We ran DFT-PBE on the (100) surface of SrAg2Si2 [I4/mmm] (8.8 Å film) and found that its surface energy is 0.9 J/m2.
When the (110) surface plane of Ti2CN [No. 123] (6.4 Å thick) is calculated with MACE-MPA-0 (machine-learned potential), the surface energy is 2.0 J/m2.
When the (11-20) surface plane of AuCuSn2 [No. 164] (8.5 Å thick) is calculated with DFT-PBEsol, the surface energy is 0.9 J/m2.
When the (111) surface plane of Al3Ni [No. 221] (11.1 Å thick) is calculated with EAM (force field), the surface energy is 1.3 J/m2.
We ran DFT-r2SCAN on the (001) surface of FeGa3 [P42/mnm] (9.9 Å film) (remark: doubtful: it includes the strain energy of another functional's geometry) and found that its surface energy is 2.0 J/m2.
When the (110) surface plane of fcc lithium (7.6 Å thick) is calculated with DFT-r2SCAN, the surface energy is 0.5 J/m2.
When the (100) surface plane of KH2N [No. 138] (9.9 Å thick) is calculated with DFT-PBEsol, the surface energy is 0.1 J/m2.
When the (001) surface plane of B1 yttrium nitride (7.4 Å thick) is calculated with PET-MAD-S 1.6 (machine-learned potential), the surface energy is 1.2 J/m2.
When the (010) surface plane of VTaO4 [No. 65] (10.1 Å thick) is calculated with PET-OMat-S (machine-learned potential), the surface energy is 0.6 J/m2.
When the (110) surface plane of PbGe [No. 216] (6.8 Å thick) is calculated with PET-OMat-S (machine-learned potential), the surface energy is 0.4 J/m2.
When the (0001) surface plane of Sr3CrN3 [No. 176] (13.1 Å thick) is calculated with DFT-PBEsol (remark: doubtful: it includes the strain energy of another functional's geometry), the surface energy is 0.7 J/m2.
When the (100) surface plane of B19 TiPd [No. 51] (11.5 Å thick) is calculated with optB86b-vdW (remark: doubtful: it includes the strain energy of another functional's geometry), the surface energy is 2.1 J/m2.
When the (100) surface of Sr2MgB2O6 [C2/m] (12.0 Å film) is calculated with r2SCAN+rVV10 (remark: doubtful: it includes the strain energy of another functional's geometry), the surface energy is 1.2 J/m2.
When the (010) surface plane of ordered Ga0.5Al0.5N [No. 26] (10.9 Å thick) is calculated with DFT-PBEsol, the surface energy is 1.8 J/m2.
When the (010) surface plane of MnP-type chromium arsenide (3.6 Å thick) is calculated with DFT-PBE, the surface energy is 0.7 J/m2.
When the (110) surface plane of ZrPtSi [No. 216] (6.4 Å thick) is calculated with DFT-PBE (remark: doubtful: it includes the strain energy of another functional's geometry), the surface energy is 2.0 J/m2.
We ran MACE-MPA-0 (machine-learned potential) on the (110) surface plane of B11 TiAg [No. 129] (4.1 Å thick) and found that its surface energy is 1.3 J/m2.
When the (001) surface plane of rock-salt cadmium oxide (7.1 Å thick) is calculated with r2SCAN+D3(BJ) (remark: doubtful: it includes the strain energy of another functional's geometry), the surface energy is 1.0 J/m2. Experimentally, CdO (Fm-3m) has a mean surface energy of 0.5 J/m² (rough surface enthalpy from heat of dissolution of powder, heat of solution calorimetry).
We ran DFT-r2SCAN on the (10-11) surface plane of NaIn2 [No. 191] (13.8 Å thick) (remark: doubtful: it includes the strain energy of another functional's geometry) and found that its surface energy is 0.4 J/m2.
We ran DFT-PBE on the (100) surface of PtNiSi2 [Pmn21] (5.3 Å film) and found that its surface energy is 1.5 J/m2.
When the (11-20) surface plane of In3Ga2P2As3 [No. 160] (6.2 Å thick) is calculated with DFT-PBEsol, the surface energy is 0.7 J/m2.
When the (100) surface plane of YRu2Si2 [No. 139] (6.2 Å thick) is calculated with PET-OMat-S (machine-learned potential), the surface energy is 2.2 J/m2.
When the (100) surface plane of PtCu3 [No. 10] (12.6 Å thick) is calculated with DFT-r2SCAN (remark: doubtful: it includes the strain energy of another functional's geometry), the surface energy is 2.0 J/m2.
When the (11-20) surface plane of ordered In0.5Ga0.5Sb [No. 156] (9.1 Å thick) is calculated with PBE+D3 (remark: doubtful: it includes the strain energy of another functional's geometry), the surface energy is 0.4 J/m2.